Q: What does PBEsol give for TlNaS (#129) (remark: without LO-TO splitting)?
A: The maximum zone-center phonon frequency (no LO-TO splitting) is 213 cm-1.

Task: estimate the MACE-MPA-0 (machine-learned potential) result for Sr$_2$Sb$_2$O$_5$ (#12) (remark: without LO-TO splitting).
Answer: maximum zone-center phonon frequency (no LO-TO splitting) 613 cm-1

Q: What does PET-OMAD-S (machine-learned potential) give for MgZrAuAg (#216) (remark: without LO-TO splitting)?
A: The maximum zone-center phonon frequency (no LO-TO splitting) is 238 cm-1.

Task: estimate the r²SCAN+rVV10 result for Ba$_2$MnO$_2$Cl$_2$ (#139) (lattice parameters set to Sr$_2$MnO$_2$Cl$_2$ values) (remark: without LO-TO splitting).
Answer: maximum zone-center phonon frequency (no LO-TO splitting) 477 cm-1

Task: estimate the PBEsol result for Bi2Sb4O8Te (P-1) (remark: without LO-TO splitting).
Answer: maximum zone-center phonon frequency (no LO-TO splitting) 656 cm-1

Q: What does HSE06+D3 give for YSI (#59) (remark: without LO-TO splitting)?
A: The maximum zone-center phonon frequency (no LO-TO splitting) is 315 cm-1.

Q: What does Stillinger-Weber (force field) give for CdHgZn$_3$Se$_5$ (#44) (remark: without LO-TO splitting)?
A: The maximum zone-center phonon frequency (no LO-TO splitting) is 322 cm-1.

Task: estimate the MACE-MPA-0+D3(BJ) (machine-learned potential) result for Sn$_2$O$_3$ (ditin trioxide) (#12) (under biaxial strain of +2% in the (001) plane) (remark: without LO-TO splitting).
Answer: maximum zone-center phonon frequency (no LO-TO splitting) 576 cm-1

Q: What does PBEsol give for RbIn$_4$I$_5$ (#87) (under biaxial strain of +1.5% in the (001) plane) (remark: without LO-TO splitting)?
A: The maximum zone-center phonon frequency (no LO-TO splitting) is 114 cm-1.

Q: What does HISS give for Sr2NbO4 (I4/mmm) (remark: without LO-TO splitting)?
A: The maximum zone-center phonon frequency (no LO-TO splitting) is 638 cm-1.

Q: What does r2SCAN give for Sr$_2$SiO$_4$ (distrontium silicate) (#11) (remark: without LO-TO splitting)?
A: The maximum zone-center phonon frequency (no LO-TO splitting) is 921 cm-1.

Q: What does HSE06 give for CsKSbF$_6$ (#156) (lattice parameters set to CsKBiF$_6$ values) (remark: without LO-TO splitting)?
A: The maximum zone-center phonon frequency (no LO-TO splitting) is 500 cm-1.

Task: estimate the PBEsol result for RhPdCuAl (#216) (at 3 GPa) (remark: without LO-TO splitting).
Answer: maximum zone-center phonon frequency (no LO-TO splitting) 299 cm-1

Task: estimate the PET-MAD-S 1.6 (machine-learned potential) result for TiNbWAl (#99) (remark: without LO-TO splitting).
Answer: maximum zone-center phonon frequency (no LO-TO splitting) 303 cm-1

Task: estimate the HSE06 result for CsBi$_2$F$_7$ (#65) (remark: without LO-TO splitting).
Answer: maximum zone-center phonon frequency (no LO-TO splitting) 446 cm-1

Task: estimate the r2SCAN result for KTl$_2$TaO$_4$ (#8) (-1.5% biaxial strain in (001), no Poisson relaxation) (remark: without LO-TO splitting).
Answer: maximum zone-center phonon frequency (no LO-TO splitting) 853 cm-1

Q: What does PET-OMAD-S (machine-learned potential) give for Cd$_2$SnS$_3$ (#164) (remark: without LO-TO splitting)?
A: The maximum zone-center phonon frequency (no LO-TO splitting) is 243 cm-1.

Task: estimate the HSE06 result for Co$_4$Al$_3$Si (#123) (remark: doubtful; without LO-TO splitting).
Answer: maximum zone-center phonon frequency (no LO-TO splitting) 388 cm-1

Q: What does r2SCAN give for RbScO$_2$ (#194) (at 3 GPa) (remark: without LO-TO splitting)?
A: The maximum zone-center phonon frequency (no LO-TO splitting) is 614 cm-1.

Task: estimate the PET-OMAD-S (machine-learned potential) result for BaSrCu2P2 (P-3m1) (remark: without LO-TO splitting).
Answer: maximum zone-center phonon frequency (no LO-TO splitting) 254 cm-1

Task: estimate the PET-OMAD-S (machine-learned potential) result for BaCu$_2$P$_2$ (#139) (remark: without LO-TO splitting).
Answer: maximum zone-center phonon frequency (no LO-TO splitting) 286 cm-1

Q: What does MEAM (force field) give for MnCo (#221) (under biaxial strain of +3.6% in the (110) plane) (remark: without LO-TO splitting)?
A: The maximum zone-center phonon frequency (no LO-TO splitting) is 239 cm-1.

Q: What does rVV10 give for GaAlS$_2$Se (#8) (under biaxial strain of +1% in the (100) plane) (remark: without LO-TO splitting)?
A: The maximum zone-center phonon frequency (no LO-TO splitting) is 470 cm-1.

Task: estimate the HSE12s result for Zr$_2$Se (#164) (remark: without LO-TO splitting).
Answer: maximum zone-center phonon frequency (no LO-TO splitting) 236 cm-1